DFT results

According to DFT-HSE06, hydrogen incorporated on the oxygen sublattice in C-type Sc2O3 has a d_NN(H–Sc) at q = +1 of 2.17 Å, an off-centre displacement of the H atom at charge +1 of 0.03 Å, a d_NN(H–Sc) at q = 0 of 2.07 Å, an off-centre displacement of the H atom at charge 0 of 0.14 Å, a d_NN(H–Sc) at q = -1 of 2.01 Å and an off-centre displacement of the H atom at charge -1 of 0.41 Å.